HSE06+D3 predicts that MgGeTe₂ (space group R-3m) has a net magnetic moment μ of 0.00 μB per atom.